compound  space group  case  method  remark  result
ScCuSSe  C2/m, No. 12  -  PBEsol  -  formation energy per atom -1.25 eV per atom
ordered In₀.₆Al₀.₄P₀.₈As₀.₂(100)  Imm2, No. 44  film thickness 8.1 Å  AM05  -  E_vac − E_CBM 3.84 eV
Ti₄Co₃Ni intermetallic  Amm2, No. 38  -  SevenNet-0 (machine-learned potential)  -  cell volume per atom 13.4 Å³/atom
Zr₃AlC₂ MAX phase  P6₃/mmc, No. 194  palladium atom occupying an aluminum lattice site (Pd_Al), substitution level 1/6  OFR2  -  DOS within ~0.4 eV of EF 0.337 states/eV per atom
V₂MoPd intermetallic  P4/mmm, No. 123  -  r²SCAN+SOC  -  formation energy per atom -0.11 eV per atom
Sc6AlN7  R-3  neutral Sc vacancy, 28-atom cell, from the pure elements  r2SCAN  -  formation energy E_f 10.00 eV
manganese chromium tantalum oxide (MnCr₂TaO₈)  Cmmm, No. 65  (010) facet, film thickness 9.6 Å  PBEsol  not the ground state  magnetization M 0.65 Bohr magnetons per atom
zirconium titanium vanadium nitride (Zr₂Ti₂VN₅)  I4mm, No. 107  neutral nitrogen-site vacancy (v_N) (next to 2 Ti and 4 Zr), 50-site supercell  r²SCAN+D3(BJ)-ATM  -  DOS within ~0.4 eV of EF 0.436 states/eV per atom
Ba₂GeBi₂(010)  C2/m, No. 12  film thickness 6.9 Å  HSE06  -  E_vac − E_CBM 2.74 eV
Hf12Ga3SiC8  P-62m  far pair  OFR2  -  DOS within ~0.4 eV of EF 0.225 states/eV per atom
Hf₃Ir₂RhAl₃ intermetallic  P6̄2m, No. 189  -  PBEsol  -  cell volume per atom 16.7 Å³/atom
WPtAu  P4/nmm  (100) surface, 4.2 Å film  r2SCAN  -  theoretical band gap Eg 0.00 eV
Ta₃Mo₈ intermetallic  C2/m, No. 12  niobium atom occupying a tantalum lattice site (Nb_Ta) (site 2 of 2), substitution level 1/9  HSE06  -  DOS within ~0.4 eV of EF 0.391 states/eV per atom
PbGeP₂O₈  C2/c, No. 15  neutral germanium-site vacancy (V_Ge), 48-site supercell  PBEsol  -  net magnetic moment of the simulation cell (spin only) 1.999 μ_B; maximum atom-resolved spin moment 0.309 μ_B
indium aluminum antimonide (InAl₂Sb₃)  Pm, No. 6  neutral indium on the aluminum site (In_Al) (site 1 of 4), 48-atom simulation cell, with respect to the elemental phases  HSE06  doubtful: it includes the strain energy of another functional's geometry  formation energy E_f 0.17 eV
HfFe₄Al intermetallic  F4̄3m, No. 216  neutral iron-site vacancy (V_Fe), 24-site supercell  SCAN+rVV10  -  DOS within ~0.4 eV of EF 0.750 states/eV per atom; near-EF spin polarization -23.71 %; net magnetic moment of the simulation cell (spin only) 27.88 μ_B; maximum atom-resolved spin moment 2.218 μ_B